With HSE06, as a correction to r2SCAN+rVV10, we obtain for the (100) face of ordered ZnTe0.5Se0.5 [P-4m2] an ionisation potential at the HSE06 level of 5.78 eV and a hybrid-functional (HSE06) electron affinity at the most stable facet of 3.74 eV. With HSE06, as a correction to r2SCAN+rVV10, we obtain for the (01-120) face of ordered Cd0.8Zn0.2Te [R3m] an ionisation potential at the HSE06 level of 5.66 eV and a HSE06 electron affinity of 4.08 eV. Calculations on the (010) face of Er1 Hg1 Rb1 Te3 [Cmcm] with HSE06, as a correction to r2SCAN+rVV10 (remark: 4f levels left out) yield an ionisation potential at the HSE06 level of 3.19 eV and a hybrid-functional (HSE06) electron affinity at the most stable facet of 1.60 eV. With HSE06, as a correction to r2SCAN+rVV10, we obtain for the (110) surface of chalcopyrite CuGaSe2 [I-42d] an ionisation potential at the HSE06 level of 5.62 eV and a hybrid-functional (HSE06) electron affinity at the most stable facet of 4.22 eV. As measured, CuGaSe2 (I-42d) has an electron affinity of 4 eV. With HSE06, as a correction to r2SCAN+rVV10, we obtain for the (11-1) face of As1 Mg2 P3 Si2 [C2] an ionisation potential at the HSE06 level of 5.79 eV and a HSE06 electron affinity of 3.90 eV. Calculations on the (11-20) surface of CsAsF6 [R-3] with HSE06, as a correction to r2SCAN+rVV10 yield an ionisation potential at the HSE06 level of 11.08 eV and a hybrid-functional (HSE06) electron affinity at the most stable facet of 2.67 eV. With HSE06, as a correction to r2SCAN+rVV10, we obtain for the (010) face of Cd1 Mg2 S3 [Fdd2] (atoms: as cut) an ionisation potential at the HSE06 level of 5.98 eV and a HSE06 electron affinity of 2.36 eV. Calculations on the (010) face of Cs2 P4 Sn1 Zn3 [Cm] with HSE06, as a correction to r2SCAN+rVV10 (remark: a learned potential puts a cut that couldn't be used 0.06 J/m² lower) yield an ionisation potential at the HSE06 level of 3.42 eV and a HSE06 electron affinity of 2.60 eV.